Simulation summary

Task: estimate the r²SCAN+rVV10 result for the (101) surface of Mg3Se2S in Cc.
Answer: surface energy 0.68 J m-2

Q: What does DFT-r2SCAN give for CLu₂Se in P6₃/mmc, No. 194?
A: The modulus of elasticity in shear is 85 GPa and the elastic modulus (E) is 203 GPa.

Q: What does DFT-r2SCAN give for CuFeTa₄ in P4/mcc, No. 124?
A: The modulus of elasticity in shear is 79 GPa and the elastic modulus (E) is 211 GPa.

Q: What does r²SCAN+rVV10 give for a (100) slab of As₄S₄ in C2/c, No. 15?
A: The surface energy is 0.17 J m-2.

Q: What does the study of adsorption in BEEF-vdW (on RPBE's structures) give for a (112̄2) slab of NSi₃Zr₅ in P6₃/mcm, No. 193?
A: The BEEF-vdW ensemble uncertainty in the O adsorption energy is 0.38 eV.

Q: What does r²SCANh give for CaMg₇O₃₂Zn₂₄ in P1, No. 1?
A: The cell volume per atom is 11.9 Å³ per atom.

Q: What does DFT-r2SCAN give for a (110) slab of AsGaMg₂N₄ in Pmn2₁, No. 31?
A: The surface energy is 1.46 J m-2.

Task: estimate the DFT-r2SCAN result for As₃CuSn₂ in Cc, No. 9.
Answer: incompressibility 63 GPa